Calculated properties

* NaAlPb2O6 (R3), neutral Na-on-Al antisite, 40-atom cell: HLE17 (remark: doubtful) calculated widest band gap in the vicinity of the Fermi level 0.805 eV
* wurtzite-stannite CCdTS, P-for-S substitution (P_S) (site 2 of 3), 6.25% P: EV93 calculated widest band gap in the vicinity of the Fermi level 0.437 eV, calculated E_LUMO − E_HOMO 0.000 eV; vs observed: undoped Cu2CdSnS4 (tetragonal, I-42m): band gap 1.38 eV
* Pd4AuSn (C2/m): PBEsol E_form -0.36 eV atom⁻¹
* Ag2Cu3 (I4/mmm), (101) surface, 8.2 Å film: MS0 electronic DOS in a window of about ±0.2 eV centered on the Fermi energy 0.347 states/eV per atom